When AlHfSiYON glass (16.8 at.% Al, 9.2 at.% Hf, 8 at.% Si, 4.2 at.% Y, 53.1 at.% O and 8.6 at.% N) is calculated with r²SCAN with HSE06's shift (remark: a learned potential made the glass), the calculated Tauc gap is 4.93 eV and the refractive index at 633 nm is 1.872.